compound; space group; case; functional; ΔH_f (E_F = E_VBM + E_g/2) [eV]
chalcopyrite CuBSe2; I-42d; Se on B's site, in the growth that favours it most; r²SCAN with HSE06 band edges; 2.42